First-principles data

r2SCAN-D4//PBE0-D3(BJ) gives the gas-phase reaction Zr(NH2)(NMe2)3 → Zr(NH2)(NMe2)2 + NMe2 (remark: not checked against measurements) a BDE at 298 K of 335.0 kJ mol⁻¹.
ωB97M-V//PBE0-D3(BJ) gives the gas-phase reaction BiH2(SiH3) → BiH2 + SiH3 (remark: not checked against measurements) a BDE at 298 K of 218.0 kJ mol⁻¹, a Δ_rG (298 K, 1 bar) of 175 kJ mol⁻¹, a Δ_rG (500 K, 1 bar) of 146 kJ mol⁻¹ and a Δ_rG (700 K, 1 bar) of 118 kJ mol⁻¹.